Task: estimate the HISS result for the Nb_Hf–Si_Hf pair in baddeleyite-type HfO2 (spin magnetic moments of 1 and 2 μB in charge states 0 and -1, respectively, metastable in charge state -1) (remark: the host also self-traps holes; such values missed their lab check).
Answer: vertical emission energy if radiative (hole capture at charge -1) 4.55 eV and vertical photoionization energy (hole release from charge 0) 6.53 eV